Computed values

RPBE on rescaled r²SCAN geometries gives a freestanding 3.21-nm-thick (001)-oriented thin film of tetragonal titanium trialuminide in No. 139 (Al3Ti-type (D022), 15 atomic planes, Al-terminated top and bottom) (remark: not checked against measurements) an energy per atom relative to the bulk crystal at 0 K (excess atoms referenced to Al metal) of 0.071 eV per atom and an excess energy normalised by nominal surface area (T = 0 K, extra atoms referred to aluminum metal) of 1.15 J m-2.
DFT (LDA) gives Y/H co-substituted polar orthorhombic ZrO2, Y at 3.12% of the cation sublattice and H at 1.56% of the anion sublattice (fully relaxed Zr31YO63H supercell, one special quasi-random structure) (remark: not checked against measurements) a unit-cell edge length a of 5.216 angstrom, a b lattice parameter of 5.023 angstrom and a lattice constant c of 5.041 angstrom.
DFT-r2SCAN gives Sb(Si)-Bi(Si) in diamond cubic elemental silicon (spin magnetic moments of 0 and 1 μB in charge states +2 and +1, respectively) (remark: the pair isn't bound at some charges; depends on the cell's size; such energies were too low in their lab check) a vertical PL energy, conduction band electron captured by the defect at q = +2 of 0.29 eV, a vertical photoionization energy for electron emission from charge state +1 of 0.34 eV, a vertical optical emission energy, defect to valence band, charge +1 before capture of 0.43 eV and a vertical absorption energy for exciting a valence band electron to the defect at charge +2 of 0.48 eV.
DFT-r2SCAN gives cubic BN (F-43m) with a 6.25% C fraction on the N sublattice (5.3×10²¹ cm⁻³) (neutral dopants on a regular lattice, r2SCAN cell of the dopant-free crystal) (remark: the same calculation in HSE06 missed its lab check) a change in conductivity effective mass on including SOC (pristine host, rigid-band model, same hole density) of 0.0 %.
DFT-r2SCAN gives H(i)-N(P) in zinc blende gallium monophosphide in No. 216 (in the q = +1 charge state) a mean QTAIM charge q(Ga) of 3 atoms 2.2 Å from the centre of the defect of 0.97 e, a Bader charge on a single Ga atom at 2.9 Å from the defect centre of 0.72 e, a mean QTAIM charge q(P) of 7 atoms 3.8 Å from the centre of the defect of -0.80 e, a mean QTAIM charge q(P) of 3 atoms 4.0 Å from the centre of the defect of -0.80 e and a Bader charge on a single Ga atom at 5.9 Å from the defect centre of 0.79 e.
harmonic transition-state theory on optB88-vdW//rev-vdW-DF2 predicts that dissociation of Zn(Me-amd)(C2H5)* into Zn(Me-amd)* and C2H5* on Co(0001) (Me-amd: N,N'-dimethylacetamidinate) (remark: the same calculation in rev-vdW-DF2 missed its lab check on barriers; an earlier saddle may be higher; a reactant or product has no intact minimum) has a log10 of the backward rate constant in site⁻¹ s⁻¹ at 300 °C and unit coverages of 3.8.
PBEsol on rescaled r²SCAN geometries predicts that a freestanding 1.23-nm-thick (001)-oriented thin film of orthorhombic palladium monosilicide in No. 62 (atomic layers: 16, termination: Si on Pd (both faces), unrelaxed first interlayer spacing: 0.73 Å, temperature: 300 K, current direction: [010]) (remark: not checked against measurements) has a ballistic-limit G/W of 8.87 G₀/nm, a ballistic conductance per unit cross-sectional area of 0.563 ×10¹⁵ S/m², a per-area ballistic conductance ratio (G/A)/(G/A)_bulk of 1.13 and a ratio of electrical conductivity to that of the bulk for a common constant relaxation time of 0.752.
DFT-HSE06 predicts that N(O) in hafnium zirconate in No. 7 (O position, neighbour shell 2 Hf + 1 Zr averaging 2.11 Å, spin moment 1 μB at q = +2, 0 μB at q = +1, metastable at q = +2) has a (+1/+2) defect level above the top of the valence band of 1.62 eV and a (+1/+2) defect level below the bottom of the conduction band of 4.00 eV.
DD-PBE0 on HSE06 geometries gives Lu on Hf's site next to Lu on Hf's site in monoclinic HfO2 in P21/c (charge -1, spin 1/2, about C1 symmetry, nucleus: O with 1 Hf at 2.10 Å and 2 Lu at 2.23 to 2.30 Å, with the most spin) (remark: this charge is never the stable one) an a_iso(¹⁷O) of -40.1 MHz, an anisotropic part b of the ¹⁷O hyperfine interaction (A∥ = a_iso + 2b) of -120 MHz, a quadrupolar coupling constant χ of oxygen-17 of -14.8 MHz and a spin-up minus spin-down electron count in the atom's Voronoi cell of 0.813 electrons.
DFT-HSE06 predicts that Cr on Sn's site in rutile SnO2 in P42/mnm (charge -1, spin 3/2, about D2h symmetry, nucleus: Sn with 6 O at 2.04 to 2.09 Å, 3.15 Å from the atom with the most spin, mean of 2 alike) (remark: the isotropic part lacks core polarization) has a smallest-magnitude principal value of the ¹¹⁹Sn hyperfine tensor of -106 MHz, a ¹¹⁹Sn hyperfine A-tensor eigenvalue with the second-largest absolute value of -107 MHz and a principal ¹¹⁹Sn hyperfine coupling constant of largest magnitude of -113 MHz.
r²SCAN+rVV10//rev-vdW-DF2 gives BH3* → BH2* + H* on Mo(321) precovered with 7.2 Br/nm² (in-plane cell area 1.11 nm²) (remark: the same calculation in rev-vdW-DF2 missed its lab check on clean surfaces' barriers) an energy barrier for the surface reaction from the adsorbed initial state of 0.05 eV, a reverse Ea relative to isolated adsorbed products of 0.64 eV and a change in transition-state energy from the clean surface, with both energies relative to the gas of 0.49 eV.
transition-state theory on RPBE with r²SCAN+rVV10's prefactor predicts that a lone Ni adatom at a step of Cu(100) whose edge runs along a close-packed row (remark: the same calculation in r2SCAN+rVV10 missed its lab check on barriers) has a downhill hop rate across the step edge, per path, 25 °C of 8.6e-06 s⁻¹, a downhill hop rate across the step edge, per path, 100 °C of 0.032 s⁻¹, a downhill hop rate across the step edge, per path, 250 °C of 370 s⁻¹ and a downhill hop rate across the step edge, per path, 400 °C of 66000 s⁻¹.
r²SCAN+rVV10//rev-vdW-DF2 gives CO2* on Ir(100) (remark: the same calculation in rev-vdW-DF2 missed its lab check on binding energies) a harmonic-oscillator adsorption free energy at 10 Pa, 200 °C of 0.60 eV, a harmonic-oscillator adsorption free energy at 10 Pa, 300 °C of 0.86 eV and a harmonic-oscillator adsorption free energy at 10 Pa, 400 °C of 1.11 eV.
r²SCAN on r²SCAN+rVV10 geometries gives a surface Ta atom (bonded to 10 Ta, and to Cl of the adsorbate; 0.1 Å above the adsorbate-free surface's top heavy atom; one of 4 alike) beside reacted SiHCl3 (split into ClSi (on Ta), H (on Ta) and 2 × Cl (on Ta)) on pristine tantalum (110) substrate (coverage 0.81 × 10¹⁴ cm⁻²) (remark: other products may be lower) a net Bader charge of the tantalum atom in the ground state of 0.06 e, a q_Bader(Ta) with the core hole (hole charge included) of -0.61 e and a range of initial-state Ta 4f7/2 core-level shifts among like atoms (max − min) of 0.11 eV.
DFT-r2SCAN gives an extra S atom in amorphous WSi2 (in one cell, at the highest saddle of the easiest endless path, with nearby atoms Si 2.17, W 2.36, W 2.37, Si 2.45, W 2.78 Å away) (remark: a learned potential made the glass) an AIM charge of S of -1.21 e, a S partial volume (approx.) of 22.2 Å3 and a max. host atom displacement (Si moves most) of 1.51 angstrom.
rev-vdW-DF2 gives an ordered monolayer of the carboxylic acid C13H23F3O2 (R-COOH → RCOO* + H*, R = 12,12,12-trifluorododecyl, H* on a surface anion) on unmodified GaN (10-10) surface (1-molecule cell, 3.04 molecules/nm²) (remark: this kind of calculation missed its lab check; such changes were mostly too negative) a change in work function after coating, taken as the vacuum-level step with band bending neglected of -0.79 eV.